Calculated properties

According to r²SCAN, rhombohedral Mo4NbTa2Ti (11-20) [R-3m, no. 166] (4.5 Å film) has a density of electronic states g(E) within roughly 0.2 eV on either side of the Fermi level of 1.270 states/eV per atom.
According to optB86b-vdW, a (10-10)-oriented film of CdO (about 13 Å thick, with S for the outermost O) has a calculated band gap Eg of 0.00 eV.
According to r²SCAN, orthorhombic YBO2Se [Cmc21, no. 36] has a calculated minimum direct energy gap of 3.275 eV.
According to PBEsol, a substitutional Au impurity at the Ag site (Au_Ag) in 3R-AlAgO2 (1 in 7) has a ΔE_sub of 0.14 eV.
According to HSE06, the (11-20) surface of Cu4Al3 [R3m] (5.4 Å film) (remark: doubtful: it includes the strain energy of another functional's geometry) has a surface energy σ of 1.20 J/m2.
According to r2SCAN+D3(BJ), the (010) surface of Ca6O5F [C2/m] (10.1 Å film) has a density of electronic states g(E) within roughly 0.2 eV on either side of the Fermi level of 0.180 states/eV per atom.
At the r2SCAN+rVV10 level, tetragonal Zn2SnCdTe4 (1 0 0) [I-4, no. 82] (16.3 Å film) shows an EA of 4.32 eV.
According to PBEsol, tetragonal GaNbHf2 [P4/mmm, no. 123] has a stiffness matrix element C13 of 98.20 GPa, a stiffness matrix element C33 of 168.9 GPa, a stiffness matrix element C44 of 69.12 GPa, a Hill-averaged Poisson ratio of 0.336, a vL (polycrystal) of 4.077 km/s and a transverse sound velocity vt of the polycrystalline aggregate of 2.027 km/s.